HoIn2O4Cl [P4/mmm] by PBEsol => density 6.674 g/cm³, mean distance to the nearest neighbour 2.289 Å, lattice constant a 3.841 Å, lattice constant c 8.333 Å, mean distance from the In site to its 4 nearest neighbours 2.103 Å
MgCd3 [Pmmn, #59], at the lattice parameters of MgAg3 by PBEsol => reflectance at 589 nm 75.11 %, extinction coefficient at 589 nm 6.057, refractive index at 193 nm 0.203, extinction coefficient at 193 nm 1.778
RhAu8 [I4/mmm, #139] by LDA => density of states within about 0.2 eV of the Fermi level 0.522 states/eV per atom
Na2CN2 [C2/m, #12], (001) in-plane biaxial strain of -1% by HSE06 => volume 13.0 Å³ per atom
Li2SiSeO6 [R3, #146] by PET-OMat-S (machine-learned potential) (remark: without LO-TO splitting) => highest zone-center phonon frequency 735 cm⁻¹
PtAgCu2 [P2/m] by LDA => volume 13.4 Å³ per atom
Zn2VSe4 [I-4, #82], +2.4% (001) biaxial strain, out-of-plane dimension fixed by PBEsol => net magnetic moment 0.14 μB per atom
Xe [P63/mmc, #194] by HSE06+BSE => binding energy of the lowest direct exciton 1.534 eV, energy of the lowest bright exciton 5.849 eV, refractive index at 589 nm with excitons 1.596 [measured: Xe (solid, Fm-3m): exciton binding energy = 1 eV (Γ(3/2) exciton series, VUV absorption exciton series), refractive index = 1.485 (at 589 nm, 80 K)]
Ag2CdGeS3Se [Cm, #8] by MACE-MPA-0 (machine-learned potential) => formation energy -0.33 eV per atom
Cu2HgGeSe3Te [Cm, #8], +3.6% [010] uniaxial strain, lateral dimensions fixed by HSE06 (remark: doubtful) => computed band gap 0.29 eV
C11b Cr2Al, at 4 GPa by HSEsol => density of states within about 0.2 eV of the Fermi level 0.457 states/eV per atom, mean Fermi velocity 5.038 10⁵ m/s
cubic perovskite AgTaO3, at the lattice parameters of KTaO3 by B3LYP => Poisson's ratio (Hill average) 0.287, longitudinal speed of sound in a polycrystal 6.141 km/s, transverse speed of sound in a polycrystal 3.357 km/s, elastic Debye temperature 474.5 K
Sr3MoO6 [C2/m, #12] by HSE06 => shortest distance from Mo to its first shell of neighbours 1.914 Å, longest distance from Mo to its first shell of neighbours 1.915 Å
LaYO3 [Imma], -1% biaxial strain in the (100) plane by PBEsol => mean electron effective mass 0.76 electron masses
HgGaBr4 [P-1, #2] by MACE-MPA-0+D3(BJ) (machine-learned potential) => volume 32.2 Å³ per atom
half-Heusler HfPtPb [F-43m, #216] by HSE06 => volume 21.9 Å³ per atom